Simulation summary

Calculations on Ta5VCr2 (space group I4/mmm, no. 139) (+1.5% isotropic strain within the (110) plane) with r²SCAN yield an out-of-plane strain normal to (110) of -1.754 %.
With r²SCAN, we obtain for SrZn3Ga (space group I4mm) (+1.5% biaxial strain in the (110) plane) an out-of-plane strain normal to (110) of -1.287 %.
Calculations on Ti8Fe6IrPt (space group I4/mmm, no. 139) (-3% isotropic strain within the (110) plane) with r²SCAN yield an out-of-plane strain normal to (110) of 3.370 %.
With r²SCAN, we obtain for WRuCu (space group I4mm, no. 107) (-2% isotropic strain within the (110) plane) an out-of-plane strain normal to (110) of 1.299 %.
Calculations on Cu9In2Ge (space group P4/mmm, no. 123) (+2% isotropic strain within the (110) plane) with r²SCAN yield an out-of-plane strain normal to (110) of -1.585 %.
With PBEsol, we obtain for chalcopyrite CdGeAs2 (+1.5% isotropic strain within the (110) plane) an out-of-plane strain normal to (110) of -1.051 %.
With PBEsol, we obtain for RhCo3Ag3Cu (space group P-4m2, no. 115) (-0.75% isotropic strain within the (110) plane) an out-of-plane strain normal to (110) of 0.739 %.
With r²SCAN, we obtain for CrRhPd6 (space group P4/mmm, no. 123) (-1% isotropic strain within the (110) plane) (remark: doubtful) an out-of-plane strain normal to (110) of 1.362 %.
With r²SCAN, we obtain for La2CuAu3Sn4 (space group P-4m2, no. 115) (-0.8% isotropic strain within the (110) plane) an out-of-plane strain normal to (110) of 0.858 %.
Calculations on Nb2Co3Al (space group P4/mmm, no. 123) (+4.5% isotropic strain within the (110) plane) with r²SCAN yield an out-of-plane strain normal to (110) of -5.138 %.
With r²SCAN, we obtain for Pt5PbP (space group P4/mmm) (-2.4% biaxial strain in the (110) plane) an out-of-plane strain normal to (110) of 2.173 %.
Calculations on Ta2Mn3Al (space group P4/mmm, no. 123) (-3.6% isotropic strain within the (110) plane) with PBEsol yield an out-of-plane strain normal to (110) of 2.919 %.
Calculations on Ca2Ni2O5 (space group P4/mmm) (+3.6% biaxial strain in the (110) plane) with r²SCAN yield an out-of-plane strain normal to (110) of -1.893 %.
Calculations on Fe3CoPd2Ni6 (space group P4mm, no. 99) (+1.5% isotropic strain within the (110) plane) with r²SCAN yield an out-of-plane strain normal to (110) of -0.931 %.
With r²SCAN, we obtain for ZrS (space group P4/nmm, no. 129) (-1.5% isotropic strain within the (110) plane) an out-of-plane strain normal to (110) of 0.500 %.
Calculations on CdAs2 (space group I4122) (-1% biaxial strain in the (110) plane) with HSE06 yield an out-of-plane strain normal to (110) of 0.584 %.